Calculations on a film of perovskite GdScO$_3$(001) on tetragonal SnO$_2$(100) with r2SCAN+rVV10 yield a work of separation of 2.85 J/m², a shortest distance across of 1.99 Å and an interface dipole of -2.70 eV.
With r2SCAN+rVV10, we obtain for a film of tetragonal Nb$_4$N$_5$(100) on trigonal SrZn$_2$P$_2$(0001) (remark: this method failed a lab check: work of separation) a work of separation of 1.59 J/m².
With r2SCAN+rVV10, we obtain for Fd-3m La2Zr2O7(110) on F-43m BN(110) a work of separation of 1.06 J/m², a shortest distance across of 1.46 Å and an interface dipole of -2.21 eV.
With r2SCAN+rVV10, we obtain for epitaxial SrHfO3 on Ge(001), with 0 added O atoms (remark: an idealized interface; not checked against measurements) an inverse interface capacitance with frozen ions of 8.9 m²/F and an added equivalent oxide thickness with frozen ions of 3.1 Å.